First-principles data

Task: estimate the HSE result for A15 V3Pd (+1.5% uniaxial strain along [111]).
Answer: density of states within about 0.2 eV of the Fermi level 1.134 states/eV per atom, energy relative to the unstrained cell 1.984 meV/atom and uniaxial stress, positive in tension 3.077 GPa

Task: estimate the ωB97X result for Rb2Ag2HfTe4 (#12) (-1% biaxial strain in the (001) plane).
Answer: calculated band gap 4.81 eV